Simulation summary

With PBE+D3(BJ), we obtain for tetragonal cadmium lead selenide (Cd2PbSe3) (space group #119) an electron effective mass m* of 0.25 m₀. Calculations on CdZnTe2 (space group Cm) with GLLB-SC yield an electron effective mass m* of 0.09 m₀. With PBEsol, we obtain for ScInN2 (space group P4/mmm) an electron effective mass m* of 0.11 m₀. Calculations on monoclinic Zn2SeTe (space group #6) ((001) biaxial strain, ε = -1.5%) with PBE yield an electron effective mass m* of 0.10 m₀.